zinc-blende BN, defect pair of a B vacancy defect and an O-for-N substitution, charge +1, spin 3/2, about C3v symmetry by DD-PBE0 on HSE06 geometries (remark: a state with opposed spins is lower; not HSE06's ground state) -> spin population summed over all B atoms -0.03 electrons, spin population summed over all N atoms 2.97 electrons, spin population summed over all O atoms 0.06 electrons